DFT results

bismuth niobate in Cmmm, No. 65 | PBE | wavenumber of the lowest-lying optical phonon at the Brillouin zone centre (negative if imaginary): -205.5 cm-1
sodium bismuthate in R3c, No. 161 | LDA (remark: doubtful) | lattice parameter c: 14.08 Å | average of the 6 shortest interatomic distances from the Bi site: 2.109 Å